a 6-atom Ti cluster on monolayer MoS2, unreacted with the surface
functional: PBEsol
remark: the same calculation in r2SCAN+rVV10 missed its lab check; rests on an intact structure that is metastable against reacting with the surface
energy of the heaped or upright form less the flat-lying form: 0.10 eV

one K atom on free-standing pristine monolayer 1T-SnS2, where it lands
functional: r²SCAN+rVV10
QTAIM charge of K: 0.90 e
nearest-neighbor K–S distance: 3.13 Å

monoclinic HfO$_{2}$, oxygen self-interstitial (O$_{\mathrm{i}}$), net spin 1 μB at charge -1 and 0 μB at charge -2
functional: HISS
remark: one charge is never the lowest (negative U); this method missed its lab check
charge-state transition level (-1/-2) referenced to the VBM: 2.63 eV
charge-state transition level (-1/-2) under the CBM: 3.95 eV

a-In-Ga-O (cation ratio In:Ga = 3:1), O atom (neighbours Ga at 1.81 Å (which has 4 O), In at 2.12 Å (5 O), In at 2.16 Å (5 O); 3.39 Å from the defect) at an O vacancy (charge 0; the missing O was bonded to 4 In; nearest metals In at 1.9 Å, In at 2.1 Å, In at 2.3 Å, In at 3.0 Å and Ga at 3.2 Å)
functional: r²SCAN with a full core hole
remark: such values missed their lab check; a learned potential made the glass; it may ionize in a larger cell
O K-edge XAS onset shift vs. the same atom in the defect-free structure: -0.27 eV
O K-edge XAS centroid shift vs. the same atom in the defect-free structure: 0.20 eV

antipolar Pbca-ZrO$_{2}$ with 18.8% of the host cations replaced by dysprosium and 4.69% of the oxygen sites left vacant to compensate, stress-free, one quasi-random Zr26Dy6O61 cell
functional: PBEsol
remark: not checked against measurements; the antipolar phase is strongly distorted; a more distorted form of the stress-free antipolar phase is lower
smallest of the three pseudocubic lattice parameters: 5.092 Å
intermediate axis length of the pseudocubic unit cell: 5.149 Å
length of the longest pseudocubic cell edge: 5.246 Å

gas-phase dissociative ionization e⁻ + Mn(MeCp)(CO) → Mn(MeCp) + CO⁺ + 2 e⁻
functional: r²SCAN-D4//ωB97X-D3(BJ)
remark: not checked against measurements
thermochemical threshold at 0 K: 14.93 eV

gaseous CI⁻, triplet, anion of: iodomethylidyne radical
functional: ωB97X-D3(BJ)
d(C–I): 2.234 Å

Ag(111) with 0.9×10¹⁴ cm⁻² Cl adsorbed on the terrace, etch step *AgCl + *Cl → AgCl2(g) (the Ag is an adatom, and takes Cl from the terrace), 1.15 nm² cell
functional: rev-vdW-DF2//r²SCAN+rVV10
remark: not checked against measurements
reaction energy with the products still adsorbed: 0.02 eV
energy change to the adsorbed product in its lowest-energy binding mode found: -0.17 eV

the aqueous oxidation of the Si-Si bond of Si(OH)3-SiH3 (a cluster model of silicon) by ClO⁻, 3 further explicit waters, etchant at 1 mol/L, one-step oxidation
functional: ωB97M-V/SMD//B3LYP-D4
remark: this method missed its lab check
free energy of activation ΔG$_{act}$ (25 °C, max. rise from reactants or any prior minimum): 34.7 kJ mol⁻¹
per-bond log10 TST rate (rate in s⁻¹) for 1 M etchant at T = 25 °C: 6.7
log10 k$_{Eyring}$ (second order, per bond, k in L mol⁻¹ s⁻¹, dilute limit, 25 °C): 6.7

RuCp2 adsorbed on bare bixbyite In2O3(111), coverage 0.56 per nm², intact
functional: r²SCAN+rVV10
adsorbate charge state from Bader charge analysis (net charge, electron gain negative): 0.07 e
adsorption-induced vacuum level shift: -0.67 eV

gas-phase dissociative ionization e⁻ + CoCp(NH3) → CoCp⁺ + NH3 + 2 e⁻
functional: r²SCAN-D4//ωB97X-D3(BJ)
remark: not checked against measurements
thermochemical threshold at 0 K: 8.20 eV

sapphire (Al$_{2}$O$_{3}$), osmium replacing aluminum (Os$_{\mathrm{Al}}$), net spin 1 μB at charge 0 and 0 μB at charge -1
functional: DD-r²SCAN
remark: such values missed their lab check
vertical emission energy for radiative capture of an electron by the defect in charge state 0: 2.99 eV
E$_{abs}$ for electron photoemission to the conduction band from q = -1 (vertical): 5.33 eV
vertical PL energy, valence band hole captured by the defect at q = -1: 4.82 eV
vertical optical transition energy for hole ionization at q = 0: 7.16 eV